Calculated properties

compound; symmetry; system; functional; net magnetization [μ_B/atom]
NiFe2W; P4/mmm; -; r2SCAN; 0.51
Ni9Co2Fe; P4/mmm; at 8 GPa; HSEsol; 1.18